Calculated properties

At the ωB97M-V//ωB97X-D3(BJ) level, gaseous AlBr3(C2H4) (name: tribromo(ethylene)aluminium) shows a Br 4p weight in the hole orbital created by vertical ionization of 100 % and a hole-orbital RMS radius (vertical ionisation) of 2.5 angstrom.

According to ωB97M-V//ωB97X-D3(BJ), gaseous GeClBr (name: bromochlorogermylene) has a Br 4p weight in the hole orbital created by vertical ionization of 40 %, a Ge 4s weight in the hole orbital created by vertical ionization of 21 %, a Cl 3p weight in the hole orbital created by vertical ionization of 20 %, a Ge 4p weight in the hole orbital created by vertical ionization of 17 % and a hole-orbital RMS radius (vertical ionisation) of 2.1 angstrom.

At the ωB97M-V//ωB97X-D3(BJ) level, gaseous SiH2Br2 (name: dibromosilane) shows a Br 4p weight in the hole orbital created by vertical ionization of 99 % and a hole-orbital RMS radius (vertical ionisation) of 2.2 angstrom.

At the ωB97M-V//ωB97X-D3(BJ) level, gaseous BiBr3 (name: bismuth tribromide) shows a Br 4p weight in the hole orbital created by vertical ionization of 76 %, a Bi 6p weight in the hole orbital created by vertical ionization of 13 %, a Bi 6s weight in the hole orbital created by vertical ionization of 10 % and a hole-orbital RMS radius (vertical ionisation) of 2.5 angstrom.

According to ωB97M-V//ωB97X-D3(BJ), gaseous HBr (name: hydrogen bromide) has a Br 4p weight in the hole orbital created by vertical ionization of 100 % and a hole-orbital RMS radius (vertical ionisation) of 1.2 angstrom.

According to ωB97M-V//ωB97X-D3(BJ), gaseous InF2Br (name: bromodifluoroindium) has a Br 4p weight in the hole orbital created by vertical ionization of 95 % and a hole-orbital RMS radius (vertical ionisation) of 1.4 angstrom.

According to ωB97M-V//ωB97X-D3(BJ), gaseous SnCl3Br (name: bromotrichlorotin) has a Br 4p weight in the hole orbital created by vertical ionization of 90 %, a Cl 3p weight in the hole orbital created by vertical ionization of 9 % and a hole-orbital RMS radius (vertical ionisation) of 1.6 angstrom.

According to ωB97M-V//ωB97X-D3(BJ), gaseous GaBr3(NCMe) (name: (acetonitrile)tribromogallium) has a Br 4p weight in the hole orbital created by vertical ionization of 100 % and a hole-orbital RMS radius (vertical ionisation) of 2.6 angstrom.